DFT results

Compound, Symmetry, Functional, VBM offset between the two spin channels [eV], Energy separation between the spin-up and spin-down conduction band minima [eV]
Ca12Co7FeO24, P2, r2SCAN+U, 0.05, 0.01
FeO24P6Ti3V2, R3, r2SCAN+U, 0.36, 0.13
CuNi2(PO4)2, P21/c, r2SCAN+U, 0.21, 1.60
AmI3O9, P2_1/c, r²SCAN, 1.89, 1.54
EuTiSbO6, P312, r²SCAN, 0.30, 2.62
juangodoyite C2CuNa2O6, P2_1/c, r2SCAN+U, 0.50, 2.80
F6FeNiRb, P312, r2SCAN+U, 0.16, 2.00
Am(SO4)2·4H2O, Fddd, r2SCAN+rVV10, 0.23, 2.05
O6PuScSr, P-31c, r2SCAN+U, 0.08, 0.21
Br6LiNa2V, R3, r2SCAN+U+rVV10, 0.29, 1.29
GdO6PaRa2, Fm-3m, r²SCAN, 0.33, 0.00
C6H20CuN4O6, P-1, r2SCAN+rVV10, 0.47, 1.04
cesium plutonyl chloride (Cs2PuO2Cl4), C2/m, r2SCAN+U, 0.23, 0.32
CaCl6KPu, P-31c, r2SCAN+U, 1.90, 1.67
AlF6InV, P312, r2SCAN+U, 2.02, 0.04
Na3CeI4Br2, C2, r2SCAN+U, 0.55, 0.87
CsPbPuCl6, C2, r2SCAN+U, 1.26, 1.67
Cu2Se7U3, P6_3, r²SCAN, 0.04, 0.79
Ba4InPu3O12, P-1, r2SCAN+U, 0.06, 0.43
K2MnO11U3, R-3c, r2SCAN+U, 0.45, 0.03
O24P5W4, Cc, r2SCAN+U, 1.92, 0.02
Br2Cs5P2, Cmce, r2SCAN+rVV10, 0.18, 1.06
CsEuAsS3, P21/c, r2SCAN+rVV10, 2.04, 0.08
C14H10N2O6V, P-1, r2SCAN+rVV10, 1.10, 0.14
Sr2ZnRhO5, Cmc21, r²SCAN, 0.11, 1.15
C16H12CuN8, C2/c, r2SCAN+rVV10, 0.13, 1.69
C12H12CuN2O6S, C2/c, r2SCAN+rVV10, 0.08, 0.42
Br8In2PbU, P-1, r2SCAN+U, 0.03, 0.99
Cs4CuK2O8Si2, P4_2/mnm, r2SCAN+U, 0.40, 1.28
Mg3Co2O7, Cmc21, r2SCAN+U, 0.10, 0.82
F5OV2, P1, r2SCAN+U, 2.79, 1.08
F8Rb3W, Cmc2_1, r2SCAN+U, 1.18, 0.59